With HSE06, we obtain for Al2Ga3NP4 (space group C2) a formation energy of -0.60 eV per atom.